Simulation summary

At the r²SCAN level, Y3CSe2 [Immm] shows an electrons per atom (filled shells, Y 4d) of 2.0, an electrons per atom (filled shells, C 2p) of 3.4, a band centre from the Fermi level (filled shells, C 2p) of -2.19 eV, an electrons per atom (filled shells, Se 4p) of 4.6 and a band centre from the Fermi level (filled shells, Se 4p) of -4.72 eV.

At the r²SCAN level, Zr8NbBi2 [C2/m] shows an interband ε2 (3 eV) of 16 and an interband ε2 (5 eV) of 11.

At the r2SCAN+rVV10 level, CuZn(OH)3Cl [P21/m] shows a bulk over shear modulus of 1.95, a longitudinal sound speed of 4.60 km/s, a transverse sound speed of 2.54 km/s, a mean sound speed of 2.83 km/s, a Debye temperature of 380 K and a minimum lattice thermal conductivity of 1.1 W/(m K).

At the r²SCAN level, Ba2Hg3Sn [Cm] shows a nearest neighbours (Hg–Hg) of 2.96 Å, a nearest neighbours (Hg–Sn) of 2.99 Å and a nearest neighbours (Ba–Hg) of 3.52 Å.

According to r²SCAN, BaAg2HfF8 [P2/m] has a shear modulus of 14.0 GPa, a Young's modulus of 37.7 GPa, a Poisson ratio of 0.35, a density of 5.84 g/cm³, a hydrostatic bulk modulus of 34.2 GPa and a universal anisotropy index of 2.0.

At the r2SCAN+rVV10 level, C12H12N2O4 [Cc] shows a nearest neighbours (H–O) of 0.98 Å, a nearest neighbours (H–N) of 1.04 Å, a nearest neighbours (C–H) of 1.08 Å, a nearest neighbours (C–O) of 1.22 Å, a nearest neighbours (C–C) of 1.35 Å and a nearest neighbours (C–N) of 1.37 Å.

At the r2SCAN with spin–orbit coupling level, Cs2LiInAs2 [Ibam] shows a valence spin splitting of 0.00 meV, a valence spin splitting coefficient α of 0.00 eV Å, a conduction spin splitting of 0.00 meV and a conduction spin splitting coefficient α of 0.00 eV Å.

According to r²SCAN, CsZnPdF6 [Imma] has a nearest neighbours (Zn–F) of 1.93 Å, a nearest neighbours (Pd–F) of 1.96 Å and a nearest neighbours (Cs–F) of 3.08 Å.